Simulation summary

I-modified Cu(111) (4.6 I nm⁻² added to the bare surface), recoil ejection of I from the surface, one trajectory with 3.092 eV imparted along the outward normal to the topmost atom, I, held to the surface by 3 I-Cu bonds, 0.66 nm² surface cell at 0 K by r2SCAN molecular dynamics -> strongest attractive force pulling the iodine atom back towards the surface 1.51 eV/Å, outward z-displacement of I at max. force 0.70 Å, outgoing angle θ$_{out}$ measured from the normal as the I gets clear of the surface 1 °, kinetic energy of I parallel to the surface at the moment of escape 0.00 eV, kinetic energy of the substrate when I clears the surface 0.18 eV, largest slab-atom displacement at the moment the ejected I comes clear 0.16 Å